First-principles data

| Formula | Space group | Theory | Result |
|---|---|---|---|
| Ba2GaTeS5 | Cmc21 | r²SCAN+rVV10 | average Bader charge of Ba 1.50 e; average Bader charge of Ga 1.24 e; average Bader charge of Te 0.94 e; average Bader charge of S -1.03 e |
| B20 CoGe | P2_13 | r2SCAN | logarithmic volume derivative of the magnetic moment 12.0; inverse volume compressibility 153 GPa |